DFT results

[PET-OMat-S (machine-learned potential)] ordered Ga0.6In0.4As0.8Sb0.2 [#44]: bulk modulus = 50 GPa